DFT results

Task: estimate the DFT (r2SCAN) result for one Cl atom replacing one O atom in a-InGaZnO$_4$ at a reduced density of 5.53 g/cm³ (remark: a learned potential made the glass; not checked against measurements; the sites that gave a value needn't be typical; some of the neutral vacancies are shallow in r2SCAN, and may ionise in a larger cell).
Answer: standard deviation over sites of the Fermi level, counted upwards from the conduction band minimum, at which the ion takes two electrons and parts into a neutral O vacancy and a distant ion (charge +1) 0.14 eV